Calculated properties

| Compound | Case | Theory | Remark | log10 prefactor (s⁻¹, incl. ZPE term, 25 °C) | log10 of the first-order rate constant in s⁻¹ at 400 °C for a molecule adjacent to the bond | log10 of the number of reactions per bond per second at 400 °C when equilibrated with the gas at 1 bar | log10 prefactor (s⁻¹, incl. ZPE term, 400 °C) | log10 of the first-order rate constant in s⁻¹ at 900 °C for a molecule adjacent to the bond | log10 of the number of reactions per bond per second at 900 °C when equilibrated with the gas at 1 bar |
|---|---|---|---|---|---|---|---|---|---|
| hydrogen-free a-SiOC containing 9 at.% carbon (Si42C10O64 cell) | reaction Si-C + CH3OH → Si-OCH3 + H-C of one molecule with one Si-C bond, at one bond of length 1.94 Å chosen for a low saddle-point energy, nearest neighbours 3 O and 1 C for the attacked Si and 4 Si for the leaving C (at 106°, 110° and 114° relative to the bond) | transition-state theory on r2SCAN+rVV10 | not checked against measurements; the glass is a bond-switching model; no tunnelling or back reaction | 11.6 | 4.1 | 0.9 | 11.5 | 7.2 | 2.1 |